{"compound": "LaPSe", "space_group": "Pnma", "system": "neutral La vacancy (VLa), 24 atoms per supercell, pure elements as reference", "method": "DFT-r2SCAN", "formation enthalpy [eV]": 7.51}
{"compound": "NaH3Co2Mo2O10", "space_group": "C2/m", "system": "Ga substitutional on Co (GaCo), substitution level 1/4", "method": "DFT-r2SCAN", "cell parameter a [Å]": 9.424, "unit-cell edge length b [Å]": 6.225, "cell length c [Å]": 7.611, "mean dopant-site bond length (CN = 6) [Å]": 1.984, "change in average atomic volume [%]": -0.027}
{"compound": "ordered W0.375Mo0.625", "space_group": "Pmm2", "method": "DFT-HSE06", "near-Fermi-level density of states (DOS, window half-width ≈ 0.4 eV) [states/eV per atom]": 0.399}
{"compound": "SrY4Se5", "space_group": "C2/m", "system": "(100) surface, 11.8 Å film", "method": "DFT-r2SCAN", "E_vac − EF [eV]": 3.20}
{"compound": "wurtzite-stannite ZnAg2SiS4", "system": "(010) surface plane, d_slab = 13.8 Å", "method": "DFT-HSE06", "E_vac − E_CBM [eV]": 3.22}
{"compound": "RaAs2O6", "space_group": "P-31m", "system": "(10-11) surface plane, d_slab = 10.4 Å", "method": "BEEF-vdW", "IP [eV]": 6.84}
{"compound": "silver gold mercury sulfide AgAu3Hg4S4", "space_group": "P-1", "method": "MACE-MPA-0 (machine-learned potential)", "bulk elastic modulus [GPa]": 24}
{"compound": "PtSe2Br2", "system": "neutral Se-on-Br antisite (SeBr) in a sheet, 20-site supercell", "method": "DFT-HSE06", "distance between the outermost atomic planes [Å]": 4.711, "mean outward NN displacement Δr around the defect [Å]": 0.005, "maximum host-atom displacement [Å]": 0.113}
{"compound": "NbMoN", "space_group": "P4/nmm", "system": "(100) surface, 7.7 Å film", "method": "HISS", "near-Fermi-level density of states (DOS, window half-width ≈ 0.2 eV) [states/eV per atom]": 0.502}
{"compound": "Ni4CaAsP2", "space_group": "P4/mmm", "system": "neutral P-on-As antisite (PAs), 32 atoms per supercell, pure elements as reference", "method": "vdW-DF3-opt1", "remark": "doubtful: it includes the strain energy of another functional's geometry", "formation enthalpy [eV]": -0.86}
{"compound": "YGeBi", "space_group": "Cmcm", "method": "DFT-r2SCAN", "cell volume per atom [Å3/atom]": 25.7}
{"compound": "Co2PdAl3", "space_group": "P4/mmm", "system": "(110) surface, 4.0 Å film", "method": "DFT-HSE06", "remark": "doubtful: it includes the strain energy of another functional's geometry", "surface energy σ [J m-2]": 1.41}
{"compound": "Li4NbSnF12", "space_group": "C2/m", "method": "PET-MAD-S 1.6 (machine-learned potential)", "cell volume per atom [Å3/atom]": 10.6}
{"compound": "intermetallic LuNi2Al5", "space_group": "Immm", "method": "SevenNet-l3i5 (machine-learned potential)", "cell volume per atom [Å3/atom]": 16.0}
{"compound": "VSn2", "space_group": "I4/mcm", "method": "HSEsol", "calculated bandgap energy [eV]": 0.00}
{"compound": "strontium peroxide", "space_group": "Cmcm", "method": "DFT-r2SCAN", "cell length c [Å]": 4.893}
{"compound": "Au5Ag6In3", "space_group": "P3m1", "system": "Sn substituting for In (site 3 of 3), 11.1% Sn", "method": "DFT-r2SCAN", "near-Fermi-level density of states (DOS, window half-width ≈ 0.4 eV) [states/eV per atom]": 0.280}
{"compound": "scandium dioxide", "space_group": "C2/m", "system": "As substitutional on O (AsO) (next to 4 Sc), substitution level 1/16", "method": "DFT (LDA)", "remark": "doubtful: it includes the strain energy of another functional's geometry", "substitutional energy [eV]": 6.27}
{"compound": "barium strontium niobium oxide Ba3SrNb2O9", "space_group": "P-3m1", "system": "Na substitutional on Ba (NaBa) (12-fold site), substitution level 1/9", "method": "r2SCAN+D3(BJ)-ATM", "net spin magnetic moment per cell [Bohr magnetons]": 1, "largest local magnetic moment (spin contribution) [Bohr magnetons]": 0.145}
{"compound": "intermetallic VCr8", "space_group": "I4/mmm", "system": "(100) surface plane, d_slab = 8.5 Å", "method": "r2SCAN+rVV10", "remark": "doubtful: a missing or small moment may come from starting with too little spin, or none", "near-Fermi-level density of states (DOS, window half-width ≈ 0.2 eV) [states/eV per atom]": 0.933}
{"compound": "Nb2AlC MAX phase", "space_group": "P63/mmc", "system": "Ge substituting for C, 1 in 8", "method": "DFT-r2SCAN", "near-Fermi-level density of states (DOS, window half-width ≈ 0.4 eV) [states/eV per atom]": 0.383}
{"compound": "SrMgAgAl2", "space_group": "Imm2", "system": "neutral Al vacancy (5-fold site), 25-atom cell", "method": "DFT-r2SCAN", "near-Fermi-level density of states (DOS, window half-width ≈ 0.4 eV) [states/eV per atom]": 0.486}
{"compound": "intermetallic NiAgCu4Al2", "space_group": "R3m", "system": "(11-20) surface plane, d_slab = 10.3 Å", "method": "DFT-r2SCAN", "calculated bandgap energy [eV]": 0.00}
{"compound": "zirconium platinum arsenide Zr3Pt4As4", "space_group": "I-42m", "method": "DFT-HSE06", "cell volume per atom [Å3/atom]": 20.6}
{"compound": "cobalt diselenide", "space_group": "Fd-3m", "method": "DFT-PBEsol", "near-Fermi-level density of states (DOS, window half-width ≈ 0.4 eV) [states/eV per atom]": 0.713}
{"compound": "tungsten molybdenum silicide WMo2Si6", "space_group": "Fmmm", "system": "(001) surface plane, d_slab = 20.3 Å", "method": "TASK", "near-Fermi-level density of states (DOS, window half-width ≈ 0.2 eV) [states/eV per atom]": 0.187}
{"compound": "Cr8N", "space_group": "P42/mnm", "system": "(100) surface, 8.2 Å film", "method": "SevenNet-l3i5 (machine-learned potential)", "surface energy σ [J m-2]": 3.22}
{"compound": "Cd2MgZnO4", "space_group": "P1", "method": "DFT-r2SCAN", "ρ [g/cm^3]": 5.641, "nearest-neighbor distance averaged over all atoms [Å]": 2.025, "cell parameter a [Å]": 5.863, "unit-cell edge length b [Å]": 6.725, "cell length c [Å]": 6.855, "mean separation ⟨d⟩ between zinc and its 4 closest neighbors [Å]": 1.988}
{"compound": "intermetallic Co2Pd", "space_group": "P-62m", "system": "neutral Pd vacancy (VPd), 36-site supercell", "method": "DFT-PBEsol", "remark": "doubtful", "net spin magnetic moment per cell [Bohr magnetons]": 46.92}
{"compound": "CoNi5", "space_group": "P2/m", "system": "(001) surface, 12.0 Å film", "method": "DFT-PBEsol", "surface energy σ [J m-2]": 2.24}
{"compound": "tungsten rhenium selenide W3ReSe8", "space_group": "Pmm2", "system": "Nb substitutional on W (NbW) (site 3 of 3), substitution level 1/6", "method": "mBEEF", "near-Fermi-level density of states (DOS, window half-width ≈ 0.4 eV) [states/eV per atom]": 0.305}
{"compound": "NbTe4", "space_group": "P4/mcc", "system": "(100) surface, 19.5 Å film", "method": "r2SCAN+SOC", "surface energy σ [J m-2]": 0.13}